Q: What does HSE06 hybrid DFT give for H on Se's site in 2H-WSe2 in P63/mmc?
A: The trap level E_t − E_v (0/+) is 0.41 eV, the trap depth E_c − E_t (0/+) is 1.11 eV, the trap level E_t − E_v (-/0) is 1.08 eV and the trap depth E_c − E_t (-/0) is 0.44 eV.

Task: estimate the r²SCAN+rVV10 with HSE06 band edges result for Ge on Sb's site in KSb in P21/c (site 4e at 0.32 0.6 0.29).
Answer: PL band width W(300 K) for hole capture by the -1 state 0.21 eV

Task: estimate the HSE06 hybrid DFT result for the (010) surface of BaSbO2Cl in Cmcm, #63 (terminated by half a plane of Cl over Ba, from the bulk band edges).
Answer: ionization energy 6.3 eV

Q: What does r²SCAN+rVV10 give for the (110) surface of Cs2Ge2Se5 in C2/c, #15 (terminated by Se over Cs)?
A: The Δz of surface Se (positive away from the slab center) is 0.02 Å.

Q: What does r²SCAN+rVV10 with HSE06 band edges give for a hydrogen interstitial defect in SiSeS in C2/m, #12 (in the growth environment that most promotes this defect)?
A: The formation energy at the VBM for charge state +1 is 0.41 eV, the formation energy at the VBM for charge state 0 is 2.63 eV and the formation energy at the VBM for charge state -1 is 3.95 eV.

Task: estimate the r²SCAN+rVV10 with HSE06 band edges result for the magnesium vacancy in ordered Mg0.4Cd0.6Se in I-4m2, #119 (in the growth environment that most promotes this defect).
Answer: defect formation energy with E_F halfway between the VBM and CBM 1.87 eV

Q: What does r2SCAN meta-GGA give for the (101) surface of TiPd2 in I4/mmm (ending in Pd over Ti)?
A: The work function φ is 4.5 eV.

Task: estimate the r²SCAN+rVV10 result for the (1-12) surface of Ge8Se7S in P-1 (ending in 4 Se over Se3S).
Answer: surface formation energy 0.4 J m⁻²